Relaxed structures from a DFT study of O on N's site next to S on N's site in AlN (P63mc)

They can include metastable forms and reference structures, such as a clean host or a free molecule. Learned potentials proposed many of the starting structures, and made any amorphous part.

A periodic cell (Al80N78OS, charge +2), relaxed in HSE06:
160
Lattice="-12.419 0 0 6.2095 -5.3776 9.9362 -1.5524 13.4439 0" pbc="T T T"
Al -6.213 1.795 0
Al -3.109 1.795 0.002
Al -10.866 4.472 0.01
Al -6.208 7.152 0.027
Al -3.109 7.152 0.027
Al -10.867 9.869 0.003
Al -7.776 9.875 0.029
Al -4.659 9.862 0.004
Al -1.54 9.874 0.028
Al -12.417 12.547 -0.001
Al -6.23 12.566 0.04
Al -3.089 12.563 0.039
N -10.868 -0.9 1.896
N -7.759 -0.902 1.895
N -4.661 -0.892 1.918
N -1.553 -0.898 1.917
N -9.31 1.768 1.876
N -6.209 1.791 1.896
N -3.107 1.79 1.897
N -0.006 1.769 1.879
N -7.741 4.489 1.875
N -4.658 4.483 1.893
N -1.575 4.489 1.876
N -9.301 7.184 1.897
N -6.209 7.168 1.913
N -3.107 7.169 1.913
N -0.015 7.184 1.896
N -10.867 9.862 1.898
N -7.761 9.866 1.913
N -4.659 9.859 1.894
N -1.555 9.866 1.912
N -10.867 4.488 1.992
Al -10.868 6.328 2.331
Al -9.251 3.546 2.412
Al -0.065 3.548 2.414
Al -10.867 0.89 2.475
Al -7.753 0.885 2.48
Al -4.659 0.9 2.496
Al -1.563 0.891 2.492
Al -6.198 3.58 2.478
Al -3.119 3.58 2.478
Al -7.753 6.268 2.476
Al -4.658 6.268 2.491
Al -1.564 6.27 2.476
Al -9.312 8.984 2.48
Al -6.208 8.965 2.49
Al -3.109 8.966 2.489
Al -0.003 8.984 2.478
Al -10.866 11.659 2.483
Al -7.763 11.658 2.499
Al -4.662 11.65 2.495
Al -1.551 11.659 2.497
N -9.27 3.569 4.303
N -0.047 3.57 4.304
O 1.551 6.315 4.286
N -9.315 -1.785 4.381
N -6.21 -1.792 4.39
N -3.11 -1.799 4.388
N 0.001 -1.786 4.388
N -7.756 0.893 4.381
N -4.658 0.894 4.392
N -1.561 0.894 4.387
N 1.551 0.909 4.378
N -6.205 3.581 4.377
N -3.111 3.581 4.377
N -7.785 6.264 4.38
N -4.658 6.27 4.384
N -1.532 6.265 4.38
N -9.325 8.963 4.377
N -6.214 8.957 4.385
N -3.104 8.96 4.383
N 0.009 8.963 4.374
Al 1.552 4.435 4.495
Al -7.759 -0.899 4.97
Al -4.656 -0.897 4.977
Al -1.56 -0.903 4.97
Al 1.552 -0.889 4.968
Al -9.305 1.781 4.952
Al -6.205 1.788 4.971
Al -3.112 1.79 4.974
Al -0.011 1.782 4.955
Al -7.746 4.469 4.958
Al -4.658 4.479 4.963
Al -1.571 4.47 4.959
Al -9.261 7.214 4.972
Al -6.206 7.168 4.967
Al -3.111 7.171 4.967
Al -0.056 7.215 4.972
Al -7.754 9.868 4.968
Al -4.659 9.856 4.974
Al -1.561 9.87 4.963
Al 1.55 9.878 4.969
S 1.552 4.511 6.752
N -9.304 7.217 6.845
N -0.013 7.217 6.845
N -6.196 -3.574 6.864
N -3.107 -3.592 6.871
N -0.012 -3.572 6.855
N 3.102 -3.579 6.863
N -7.753 -0.916 6.87
N -4.654 -0.895 6.882
N -1.567 -0.915 6.869
N 1.551 -0.891 6.863
N -6.204 1.79 6.88
N -3.112 1.792 6.881
N -0.028 1.754 6.858
N 3.131 1.754 6.857
N -7.717 4.479 6.859
N -4.658 4.491 6.859
N -1.599 4.48 6.859
N -6.216 7.166 6.86
N -3.1 7.169 6.86
Al -0.004 -1.786 7.446
Al -7.739 0.857 7.449
Al -1.578 0.856 7.449
Al -4.657 6.281 7.449
Al -6.207 8.957 7.448
Al -3.105 8.963 7.448
Al -6.198 -1.792 7.461
Al -3.112 -1.806 7.461
Al 3.1 -1.786 7.45
Al -4.657 0.888 7.468
Al 1.551 0.891 7.456
Al -0.235 3.451 7.546
Al 3.337 3.45 7.545
Al -6.17 3.586 7.454
Al -3.145 3.587 7.454
Al -7.756 6.275 7.459
Al -1.561 6.276 7.46
Al -0.024 9.017 7.455
Al 3.123 9.016 7.452
Al 1.551 6.563 7.571
N -4.66 -4.488 9.341
N -1.547 -4.484 9.342
N 1.55 -4.48 9.346
N 4.652 -4.482 9.342
N 0.002 -1.794 9.341
N 3.1 -1.794 9.343
N -1.55 0.898 9.347
N 4.652 0.898 9.346
N -4.657 6.276 9.346
N -6.206 -1.792 9.373
N -3.11 -1.794 9.374
N -4.658 0.894 9.391
N 1.551 0.901 9.352
N -6.211 3.593 9.352
N -3.105 3.593 9.352
N -0.02 3.576 9.382
N 3.122 3.576 9.381
N -7.771 6.276 9.351
N -1.545 6.276 9.35
N 1.55 6.305 9.393
Al -6.208 -3.6 9.924
Al -3.103 -3.605 9.919
Al -1.541 -0.898 9.92
Al 1.55 -0.9 9.932
Al 4.643 -0.897 9.921
Al -6.227 1.804 9.921
Al -3.09 1.804 9.922
Al -3.106 7.172 9.935

A periodic cell (Al80N78OS), relaxed in HSE06:
160
Lattice="-12.419 0 0 6.2095 -5.3776 9.9362 -1.5524 13.4439 0" pbc="T T T"
Al -6.134 1.806 0.012
Al -4.707 4.538 0.01
Al -1.602 4.47 0.01
Al -1.548 9.768 0.005
Al -9.296 12.557 0.003
Al -6.166 12.585 0.003
Al -9.07 1.924 0.102
Al -0.543 1.905 0.114
Al -12.406 12.292 0.082
Al -3.077 1.967 0.191
N -10.861 -0.931 1.932
N -7.769 -0.889 1.896
N -4.656 -0.877 1.897
N -1.545 -0.868 1.852
N -9.285 1.808 1.944
N -6.235 1.797 1.908
N -10.877 4.47 1.893
N -7.769 4.482 1.892
N -4.687 4.512 1.91
N -1.576 4.488 1.922
N -9.321 7.162 1.886
N -6.215 7.189 1.896
N -3.111 7.174 1.896
N -0.006 7.167 1.894
N -10.864 9.853 1.889
N -7.761 9.865 1.897
N -4.649 9.874 1.894
N -1.548 9.853 1.899
N -0.005 1.802 1.969
N -3.239 1.858 2.09
Al -10.874 0.901 2.474
Al -7.757 0.892 2.522
Al -1.613 0.95 2.461
Al -9.323 3.604 2.509
Al -6.218 3.588 2.496
Al -0.015 3.591 2.507
Al -10.88 6.263 2.464
Al -7.763 6.272 2.458
Al -4.663 6.291 2.482
Al -1.558 6.279 2.49
Al -9.316 8.953 2.461
Al -6.202 8.977 2.471
Al -3.098 8.961 2.477
Al 0.004 8.956 2.484
Al -10.85 11.636 2.506
Al -1.57 11.65 2.498
Al -7.759 11.667 2.46
Al -4.652 11.679 2.462
Al -4.718 0.899 2.552
Al -3.142 3.639 2.558
N -6.214 -1.772 4.346
N -7.757 6.253 4.341
N -9.309 -1.8 4.39
N -3.1 -1.774 4.356
N -0.01 -1.794 4.384
N -7.769 0.894 4.403
N -4.693 0.883 4.438
N -1.571 0.897 4.381
N 1.552 0.891 4.376
N -9.322 3.587 4.395
N -6.212 3.579 4.393
N -3.111 3.617 4.441
N -0.01 3.596 4.401
N -4.647 6.275 4.376
N -1.55 6.286 4.391
N 1.535 6.261 4.356
N -9.319 8.946 4.355
N -6.193 8.965 4.384
N -3.082 8.962 4.369
N 0.011 8.965 4.38
Al -0.012 1.79 4.946
Al -9.317 7.132 4.9
Al -6.212 7.141 4.912
Al -7.775 9.883 4.874
Al -4.616 9.883 4.911
Al -7.763 -0.897 4.978
Al -4.662 -0.905 4.976
Al -1.554 -0.881 4.968
Al 1.55 -0.896 4.962
Al -9.325 1.788 4.974
Al -6.226 1.791 5.003
Al -3.122 1.797 4.956
Al -7.764 4.471 4.969
Al -4.669 4.488 4.99
Al -1.551 4.498 4.991
Al 1.543 4.48 4.973
Al -3.101 7.175 4.971
Al 0.005 7.176 4.97
Al -1.536 9.859 4.975
Al 1.559 9.855 4.967
N -6.209 -3.558 6.742
N -3.057 -3.57 6.803
N -9.309 7.094 6.766
N -6.209 7.138 6.805
N 0.036 -3.586 6.875
N 3.153 -3.596 6.871
N -7.767 -0.901 6.863
N -4.653 -0.917 6.869
N -1.548 -0.894 6.864
N 1.547 -0.897 6.851
N -6.217 1.781 6.889
N -3.111 1.79 6.866
N -0.005 1.796 6.853
N 3.099 1.784 6.868
N -7.757 4.458 6.86
N -4.664 4.48 6.882
N -1.549 4.496 6.885
N 1.551 4.472 6.867
N -3.101 7.177 6.873
N 0.014 7.183 6.874
Al -6.2 8.968 7.12
Al -9.251 8.89 7.278
Al -6.219 -1.801 7.445
Al -3.094 -1.792 7.446
Al -1.553 0.903 7.44
Al 1.542 0.896 7.446
Al -3.101 3.582 7.445
Al -0.001 3.584 7.447
Al 3.103 3.573 7.447
Al -7.757 6.25 7.433
Al -4.653 6.272 7.445
Al 1.561 6.264 7.428
Al -3.077 8.972 7.445
Al 0.006 -1.788 7.453
Al 3.098 -1.789 7.463
Al -7.772 0.884 7.466
Al -4.658 0.882 7.451
Al -6.209 3.57 7.461
Al -1.539 6.288 7.463
Al 0.051 8.976 7.486
O 3.54 8.545 8.964
N -1.474 -4.47 9.347
N -6.247 -1.766 9.326
N -3.072 -1.753 9.345
N 3.008 -1.68 9.333
N -1.545 0.919 9.343
N 1.52 0.934 9.345
N -3.082 3.574 9.347
N 0.002 3.608 9.347
N 3.094 3.564 9.346
N -7.726 6.138 9.338
N -4.616 6.231 9.346
N 1.576 6.276 9.332
S -4.698 -4.423 9.357
N 1.648 -4.437 9.386
N -0.014 -1.782 9.355
N -4.654 0.874 9.351
N 4.642 0.896 9.36
N -6.188 3.547 9.356
N -1.525 6.3 9.361
Al -4.679 -0.929 9.93
Al -1.538 -0.854 9.933
Al -6.21 1.758 9.933
Al -3.108 1.781 9.924
Al -0.009 1.826 9.931
Al 3.089 1.78 9.933
Al -4.631 4.436 9.929
Al -1.544 4.498 9.928
Al 1.558 4.483 9.926
Al 3.167 7.079 9.896

A periodic cell (Al80N78OS, charge +2), relaxed in DD-r2SCAN (23.6% exact exchange):
160
Lattice="-12.3744 0 0 6.1872 -5.3583 9.9012 -1.5468 13.3956 0" pbc="T T T"
Al -6.19 1.79 0
Al -3.097 1.79 0.002
Al -10.827 4.458 0.011
Al -6.185 7.128 0.027
Al -3.098 7.128 0.027
Al -10.828 9.835 0.002
Al -7.748 9.841 0.029
Al -4.642 9.828 0.005
Al -1.535 9.84 0.028
Al -12.372 12.504 -0.001
Al -6.208 12.523 0.039
Al -3.078 12.519 0.038
N -10.829 -0.895 1.889
N -7.731 -0.897 1.888
N -4.644 -0.888 1.91
N -1.547 -0.893 1.909
N -9.277 1.764 1.869
N -6.186 1.786 1.889
N -3.095 1.786 1.89
N -0.006 1.765 1.872
N -7.713 4.474 1.869
N -4.641 4.469 1.886
N -1.569 4.475 1.869
N -6.186 7.144 1.906
N -3.096 7.145 1.905
N -9.268 7.16 1.891
N -0.014 7.159 1.89
N -10.828 9.828 1.891
N -7.733 9.832 1.905
N -4.642 9.825 1.887
N -1.549 9.832 1.904
N -10.828 4.474 1.988
Al -10.828 6.308 2.324
Al -9.216 3.535 2.404
Al -0.065 3.537 2.406
Al -10.828 0.888 2.466
Al -7.725 0.883 2.471
Al -4.641 0.898 2.487
Al -1.557 0.889 2.483
Al -6.176 3.569 2.469
Al -3.107 3.569 2.469
Al -7.725 6.248 2.467
Al -4.641 6.247 2.482
Al -1.558 6.249 2.467
Al -6.185 8.934 2.481
Al -3.098 8.936 2.48
Al -9.279 8.953 2.471
Al -0.003 8.953 2.469
Al -10.827 11.618 2.474
Al -7.735 11.618 2.49
Al -4.644 11.61 2.486
Al -1.545 11.619 2.488
N -9.236 3.558 4.287
N -0.046 3.559 4.288
O 1.546 6.294 4.269
N -9.281 -1.778 4.365
N -6.187 -1.784 4.374
N -3.098 -1.791 4.373
N 0.002 -1.778 4.372
N -7.728 0.891 4.365
N -4.641 0.892 4.376
N -1.555 0.892 4.371
N 1.546 0.907 4.363
N -6.182 3.569 4.361
N -3.1 3.57 4.361
N -7.757 6.243 4.364
N -4.641 6.249 4.368
N -1.526 6.244 4.364
N -9.292 8.932 4.362
N -6.191 8.927 4.37
N -3.092 8.929 4.368
N 0.01 8.931 4.358
Al 1.546 4.421 4.473
Al -9.271 1.776 4.935
Al -0.011 1.777 4.937
Al -7.717 4.454 4.941
Al -4.641 4.464 4.945
Al -1.565 4.455 4.941
Al -6.183 7.144 4.949
Al -3.099 7.146 4.949
Al -1.555 9.836 4.945
Al -7.731 -0.894 4.953
Al -4.639 -0.892 4.959
Al -1.554 -0.898 4.952
Al 1.546 -0.884 4.95
Al -6.182 1.783 4.953
Al -3.101 1.784 4.956
Al -9.228 7.189 4.954
Al -0.055 7.19 4.954
Al -7.726 9.834 4.95
Al -4.642 9.822 4.957
Al 1.545 9.844 4.952
S 1.546 4.496 6.724
N -6.174 -3.559 6.84
N -3.096 -3.577 6.847
N -0.011 -3.557 6.83
N 3.091 -3.564 6.839
N -7.724 -0.911 6.846
N -1.561 -0.91 6.845
N 1.545 -0.886 6.839
N -0.028 1.75 6.834
N 3.121 1.75 6.833
N -7.689 4.463 6.835
N -4.641 4.476 6.834
N -1.593 4.465 6.835
N -6.193 7.142 6.835
N -3.089 7.145 6.836
N -9.271 7.192 6.82
N -0.012 7.193 6.82
N -4.637 -0.891 6.857
N -6.181 1.785 6.855
N -3.1 1.787 6.856
Al -6.175 -1.784 7.435
Al -3.1 -1.798 7.435
Al -0.004 -1.779 7.42
Al 3.089 -1.778 7.424
Al -7.711 0.855 7.423
Al -4.639 0.887 7.441
Al -1.572 0.855 7.422
Al 1.546 0.89 7.429
Al -6.148 3.574 7.427
Al -3.134 3.576 7.428
Al -7.727 6.254 7.432
Al -4.64 6.26 7.422
Al -1.555 6.256 7.433
Al -6.184 8.926 7.421
Al -3.094 8.933 7.421
Al -0.024 8.986 7.429
Al 3.112 8.986 7.426
Al -0.233 3.441 7.518
Al 3.324 3.44 7.518
Al 1.545 6.539 7.542
N -4.643 -4.471 9.308
N -1.541 -4.467 9.308
N 1.545 -4.462 9.312
N 4.636 -4.464 9.308
N -6.183 -1.784 9.341
N -3.099 -1.786 9.341
N 0.003 -1.786 9.308
N 3.089 -1.786 9.31
N -1.544 0.896 9.314
N 1.546 0.899 9.319
N 4.636 0.897 9.313
N -6.188 3.581 9.318
N -3.094 3.581 9.319
N -0.019 3.564 9.347
N 3.111 3.565 9.347
N -7.743 6.255 9.317
N -4.64 6.255 9.312
N -1.539 6.255 9.316
N -4.641 0.892 9.358
N 1.545 6.284 9.358
Al -6.186 -3.585 9.889
Al -3.091 -3.59 9.884
Al -1.535 -0.893 9.885
Al 1.545 -0.895 9.897
Al 4.626 -0.892 9.886
Al -6.204 1.799 9.886
Al -3.078 1.799 9.887
Al -3.095 7.148 9.9

A periodic cell (Al80N78OS), relaxed in DD-r2SCAN (23.6% exact exchange):
160
Lattice="-12.3744 0 0 6.1872 -5.3583 9.9012 -1.5468 13.3956 0" pbc="T T T"
Al -6.11 1.796 0.012
Al -1.594 4.448 0.01
Al -4.689 4.519 0.01
Al -1.54 9.73 0.004
Al -9.26 12.508 0.002
Al -6.141 12.536 0.003
Al -9.036 1.914 0.1
Al -0.54 1.892 0.113
Al -12.359 12.244 0.081
Al -3.066 1.961 0.194
N -1.537 -0.868 1.843
N -10.819 -0.931 1.924
N -7.739 -0.889 1.889
N -4.637 -0.877 1.89
N -9.25 1.799 1.936
N -6.211 1.788 1.901
N -10.836 4.451 1.886
N -7.739 4.463 1.885
N -4.668 4.493 1.904
N -1.568 4.469 1.916
N -9.285 7.134 1.879
N -3.097 7.146 1.889
N -0.004 7.138 1.887
N -6.19 7.161 1.889
N -10.822 9.815 1.882
N -7.731 9.827 1.89
N -4.63 9.836 1.887
N -1.541 9.815 1.892
N -0.001 1.793 1.961
N -3.228 1.851 2.085
Al -1.606 0.947 2.446
Al -7.733 6.247 2.449
Al -10.832 0.895 2.465
Al -7.728 0.885 2.512
Al -4.699 0.893 2.543
Al -9.288 3.588 2.5
Al -6.194 3.573 2.487
Al -0.012 3.575 2.498
Al -10.838 6.237 2.455
Al -4.644 6.266 2.473
Al -1.55 6.253 2.48
Al -9.28 8.918 2.452
Al -6.177 8.941 2.462
Al -3.085 8.926 2.467
Al 0.007 8.921 2.475
Al -10.809 11.591 2.497
Al -7.728 11.622 2.451
Al -4.632 11.635 2.452
Al -1.562 11.606 2.489
Al -3.13 3.624 2.551
N -6.189 -1.77 4.331
N -3.087 -1.77 4.339
N -7.727 6.227 4.325
N 1.532 6.236 4.34
N -9.283 8.911 4.339
N -9.274 -1.797 4.374
N -0.008 -1.791 4.367
N -7.739 0.888 4.387
N -4.675 0.876 4.421
N -1.563 0.891 4.363
N 1.549 0.884 4.361
N -9.286 3.571 4.379
N -6.187 3.563 4.377
N -3.098 3.602 4.426
N -0.008 3.58 4.385
N -4.628 6.25 4.36
N -1.542 6.261 4.375
N -6.169 8.93 4.368
N -3.069 8.926 4.353
N 0.013 8.93 4.364
Al -1.546 -0.88 4.949
Al 1.546 -0.896 4.944
Al -3.108 1.787 4.938
Al -0.01 1.78 4.928
Al -9.281 7.104 4.883
Al -6.187 7.112 4.894
Al -7.745 9.844 4.857
Al -4.596 9.845 4.893
Al 1.556 9.816 4.95
Al -7.733 -0.897 4.96
Al -4.642 -0.905 4.957
Al -9.29 1.778 4.956
Al -6.201 1.781 4.984
Al -7.734 4.452 4.951
Al -4.65 4.469 4.972
Al -1.543 4.479 4.973
Al 1.54 4.46 4.955
Al -3.087 7.146 4.953
Al 0.007 7.147 4.952
Al -1.527 9.821 4.957
N -6.184 -3.55 6.718
N -9.272 7.066 6.742
N -3.043 -3.56 6.778
N 3.145 -3.587 6.847
N -7.737 -0.901 6.838
N -4.634 -0.917 6.844
N -1.54 -0.894 6.839
N 1.544 -0.897 6.826
N -3.098 1.781 6.841
N -0.003 1.786 6.828
N 3.09 1.774 6.844
N -7.727 4.438 6.835
N 1.548 4.453 6.842
N -6.184 7.109 6.779
N -3.087 7.148 6.849
N 0.016 7.155 6.849
N 0.039 -3.576 6.85
N -6.193 1.771 6.864
N -4.645 4.461 6.857
N -1.541 4.477 6.86
Al -6.175 8.933 7.091
Al -9.215 8.854 7.253
Al -6.194 -1.798 7.418
Al -3.08 -1.788 7.418
Al 0.009 -1.784 7.427
Al 3.088 -1.785 7.437
Al -7.742 0.877 7.44
Al -4.639 0.875 7.424
Al -1.546 0.897 7.413
Al 1.538 0.889 7.419
Al -6.184 3.554 7.434
Al -3.088 3.566 7.418
Al 0.002 3.568 7.42
Al 3.094 3.557 7.42
Al -7.726 6.223 7.405
Al -4.633 6.246 7.419
Al 1.558 6.238 7.401
Al -1.531 6.263 7.436
Al -3.063 8.937 7.418
Al 0.054 8.941 7.46
O 3.525 8.512 8.932
N -1.467 -4.456 9.314
S -4.678 -4.412 9.321
N -6.223 -1.764 9.292
N -3.059 -1.75 9.312
N -0.011 -1.778 9.322
N 2.998 -1.676 9.3
N -4.635 0.867 9.317
N -1.537 0.912 9.309
N 1.517 0.927 9.311
N 4.627 0.889 9.327
N -6.164 3.531 9.323
N 3.086 3.548 9.313
N -3.069 3.558 9.313
N 0.004 3.591 9.314
N -7.695 6.113 9.304
N -4.597 6.205 9.313
N -1.517 6.274 9.328
N 1.574 6.25 9.298
N 1.645 -4.423 9.354
Al -4.66 -0.929 9.894
Al -1.531 -0.854 9.898
Al -6.186 1.748 9.897
Al -3.095 1.772 9.888
Al -0.007 1.816 9.896
Al 3.081 1.77 9.898
Al -4.612 4.416 9.893
Al -1.536 4.479 9.892
Al 1.555 4.464 9.891
Al 3.159 7.05 9.859

A periodic cell (Al80N78OS, charge +2), relaxed in r2SCAN:
160
Lattice="-12.4284 0 0 6.2142 -5.3816 9.9578 -1.5535 13.4541 0" pbc="T T T"
Al -6.218 1.798 0.001
Al -3.111 1.798 0.003
Al -10.874 4.478 0.009
Al -6.212 7.158 0.027
Al -3.111 7.159 0.028
Al -10.875 9.878 0.003
Al -7.782 9.884 0.029
Al -4.662 9.871 0.005
Al -1.541 9.883 0.029
Al -12.426 12.559 0
Al -9.323 12.561 0
Al -6.235 12.577 0.04
Al -3.091 12.574 0.038
N -10.876 -0.899 1.899
N -7.765 -0.901 1.898
N -4.664 -0.892 1.92
N -1.554 -0.897 1.919
N -9.317 1.772 1.879
N -6.213 1.794 1.899
N -3.109 1.793 1.9
N -0.006 1.773 1.882
N -7.747 4.493 1.879
N -4.661 4.488 1.896
N -1.575 4.494 1.879
N -9.308 7.191 1.9
N -6.214 7.175 1.915
N -3.109 7.176 1.915
N -0.014 7.19 1.899
N -10.875 9.871 1.901
N -7.767 9.874 1.915
N -4.662 9.868 1.896
N -1.555 9.875 1.914
N -10.875 4.493 1.992
Al -10.875 6.333 2.338
Al -9.259 3.551 2.419
Al -0.063 3.553 2.421
Al -10.875 0.892 2.481
Al -7.759 0.888 2.486
Al -4.662 0.902 2.501
Al -1.564 0.893 2.497
Al -6.203 3.584 2.484
Al -3.12 3.585 2.484
Al -7.759 6.275 2.482
Al -4.661 6.274 2.497
Al -1.564 6.276 2.482
Al -9.319 8.992 2.486
Al -6.212 8.973 2.496
Al -3.111 8.974 2.495
Al -0.003 8.992 2.484
Al -10.874 11.669 2.489
Al -7.769 11.668 2.505
Al -4.665 11.661 2.5
Al -1.552 11.67 2.503
N -9.277 3.573 4.312
N -0.046 3.574 4.313
O 1.553 6.321 4.295
N -9.322 -1.785 4.389
N -6.214 -1.792 4.398
N -3.111 -1.799 4.396
N 0.002 -1.786 4.395
N -7.761 0.895 4.389
N -4.661 0.896 4.399
N -1.562 0.896 4.395
N 1.553 0.911 4.387
N -6.209 3.585 4.385
N -3.113 3.585 4.385
N -7.79 6.271 4.388
N -4.661 6.276 4.392
N -1.533 6.272 4.388
N -9.332 8.971 4.386
N -6.218 8.966 4.393
N -3.106 8.968 4.391
N 0.009 8.971 4.383
Al 1.553 4.439 4.513
Al -7.765 -0.898 4.981
Al -4.659 -0.896 4.988
Al -1.561 -0.902 4.981
Al 1.553 -0.888 4.979
Al -9.311 1.783 4.964
Al -6.209 1.791 4.982
Al -3.114 1.792 4.984
Al -0.011 1.784 4.966
Al -7.751 4.474 4.97
Al -4.661 4.483 4.975
Al -1.572 4.475 4.97
Al -9.267 7.221 4.984
Al -6.21 7.176 4.978
Al -3.113 7.178 4.979
Al -0.057 7.222 4.984
Al -7.759 9.878 4.979
Al -4.662 9.865 4.985
Al -1.562 9.879 4.975
Al 1.552 9.887 4.981
S 1.553 4.515 6.768
N -6.201 -3.575 6.878
N -3.109 -3.593 6.884
N -0.011 -3.573 6.869
N 3.104 -3.579 6.877
N -7.758 -0.915 6.883
N -4.657 -0.895 6.894
N -1.567 -0.914 6.882
N 1.552 -0.89 6.877
N -6.208 1.793 6.892
N -3.114 1.795 6.893
N -0.028 1.758 6.872
N 3.134 1.757 6.871
N -7.722 4.483 6.873
N -4.661 4.496 6.872
N -1.6 4.485 6.873
N -9.31 7.224 6.859
N -6.22 7.173 6.874
N -3.102 7.177 6.874
N -0.013 7.225 6.859
Al -6.202 -1.792 7.477
Al -3.114 -1.805 7.477
Al -0.004 -1.786 7.463
Al 3.103 -1.785 7.467
Al -7.744 0.859 7.466
Al -4.66 0.89 7.483
Al -1.579 0.859 7.466
Al 1.553 0.893 7.473
Al -6.175 3.589 7.47
Al -3.147 3.591 7.471
Al -7.76 6.281 7.476
Al -4.66 6.287 7.466
Al -1.563 6.283 7.477
Al -6.211 8.966 7.465
Al -3.107 8.972 7.465
Al -0.024 9.026 7.472
Al 3.125 9.025 7.469
Al -0.234 3.456 7.562
Al 3.339 3.455 7.562
Al 1.552 6.567 7.586
N -4.663 -4.49 9.36
N -1.548 -4.486 9.361
N 1.551 -4.481 9.365
N 4.656 -4.483 9.361
N -6.211 -1.792 9.391
N -3.112 -1.794 9.391
N 0.003 -1.793 9.36
N 3.102 -1.794 9.362
N -4.661 0.897 9.408
N -1.551 0.9 9.366
N 1.553 0.903 9.371
N 4.656 0.9 9.366
N -6.215 3.597 9.371
N -3.108 3.597 9.371
N -0.02 3.58 9.4
N 3.125 3.58 9.4
N -7.776 6.283 9.37
N -4.66 6.282 9.365
N -1.547 6.282 9.369
N 1.551 6.312 9.411
Al -6.212 -3.6 9.947
Al -3.105 -3.605 9.942
Al -1.542 -0.897 9.943
Al 4.647 -0.896 9.944
Al -6.23 1.806 9.944
Al -3.092 1.807 9.944
Al 1.552 -0.899 9.955
